Computed values

1. cubic ZnCdPdSc (No. 216): r2SCAN meta-GGA density of electronic states g(E) within roughly 0.2 eV on either side of the Fermi level 0.543 states/eV per atom, ⟨v_F⟩ 5.781 10⁵ m/s, intraband plasma frequency ω_p (isotropic average) 5.362 eV, (ρλ)_avg over directions 10.69 10⁻¹⁶ Ω m²
2. Cd3ZnSe3Te (Cm), -1.5% uniaxial strain along [100]: DFT (PBEsol) computed minimum direct band gap 0.434 eV